First-principles data

DFT-HSE06 predicts that the indium vacancy (V_In) close to the interface of arsenic-terminated In0.5Ga0.5As(001) with Al2O3 (5.4 Å into In0.5Ga0.5As from interface 2, lower As-terminated (001) In0.5Ga0.5As against Al2O3, site bonded to 4 As) (remark: one site in one model; the defect moves or rebonds away from this site; this method missed its lab check) has a defect transition level (+3/+1) above EV of In0.5Ga0.5As of 0.00 eV, a distance below the In0.5Ga0.5As CBM of the Fermi level at which charge states +3 and +1 have equal formation energy of 0.52 eV, a (+3/+1) charge transition level above the VBM of amorphous Al2O3 of 3.58 eV, a trap level (+3/+1) below EC of a-Al2O3 of 1.86 eV, a defect transition level (+1/-1) above EV of In0.5Ga0.5As of 0.29 eV and a distance below the In0.5Ga0.5As CBM of the Fermi level at which charge states +1 and -1 have equal formation energy of 0.23 eV.